{"compound": "homogeneous gas reaction WO2Cl2 + SiH2Cl2 → WO(SiH2ClO)Cl3 (addition route)", "method": "ωB97X-D3(BJ)", "first reactant's Hirshfeld charge on tungsten [e]": 0.78, "second reactant's reacting Si–Cl bond length [angstrom]": 2.04, "Mayer bond order of the second reactant's reacting silicon–chlorine bond": 1.18, "Hirshfeld atomic charge q(Si) in the second reactant [e]": 0.35}